{"formula": "wurtzite ZnO", "case": "(Ag_Zn–Sn_Zn) defect complex, charge +2, spin 1/2, about C1 symmetry, nucleus: Sn with 5 O at 1.96 to 2.15 Å, part of the defect, 3.24 Å from the atom with the most spin", "xc": "r2SCAN on HSE06 geometries", "remark": "the isotropic part lacks core polarization", "isotropic ¹¹⁹Sn hyperfine coupling a [MHz]": 34.2, "axial ¹¹⁹Sn hyperfine coupling b (A∥ = a + 2b) [MHz]": 0.66}
{"formula": "rutile SnO₂", "sg": "P4₂/mnm", "case": "Ag_Sn, charge 0, spin 1/2, about C2h symmetry, nucleus: Sn with 6 O at 2.05 to 2.09 Å, 3.71 Å from the atom with the most spin, mean of 2 alike", "xc": "r2SCAN on HSE06 geometries", "remark": "the isotropic part lacks core polarization", "isotropic ¹¹⁹Sn hyperfine coupling a [MHz]": 6.67, "axial ¹¹⁹Sn hyperfine coupling b (A∥ = a + 2b) [MHz]": -1.10}
{"formula": "alpha-quartz SiO₂", "sg": "P3₂21", "case": "(Sn_Si–Zr_Si) defect complex, charge +1, spin 1/2, about C1 symmetry, nucleus: Sn with 4 O at 1.90 to 2.01 Å, part of the defect, 2.01 Å from the atom with the most spin", "xc": "HSE06", "remark": "the isotropic part lacks core polarization", "isotropic ¹¹⁹Sn hyperfine coupling a [MHz]": 425, "axial ¹¹⁹Sn hyperfine coupling b (A∥ = a + 2b) [MHz]": 13.5}
{"formula": "baddeleyite-type HfO₂", "case": "(Al_Hf–Sn_Hf) defect complex, charge 0, spin 1/2, about C1 symmetry, nucleus: Sn with 7 O at 2.03 to 2.37 Å, part of the defect, 2.28 Å from the atom with the most spin", "xc": "PBEsol on HSE06 geometries", "remark": "a lower, rearranged state exists; the isotropic part lacks core polarization", "isotropic ¹¹⁹Sn hyperfine coupling a [MHz]": 129, "axial ¹¹⁹Sn hyperfine coupling b (A∥ = a + 2b) [MHz]": 3.56}
{"formula": "diamond cubic Si", "case": "(Sn_Si–Crᵢ) defect complex, charge +1, spin 5/2, about C2v symmetry, nucleus: Sn with 4 Si at 2.52 to 2.61 Å and 1 Cr at 2.84 Å, part of the defect, 2.84 Å from the atom with the most spin", "xc": "r2SCAN on HSE06 geometries", "remark": "the isotropic part lacks core polarization", "isotropic ¹¹⁹Sn hyperfine coupling a [MHz]": 30.4, "axial ¹¹⁹Sn hyperfine coupling b (A∥ = a + 2b) [MHz]": -16.0}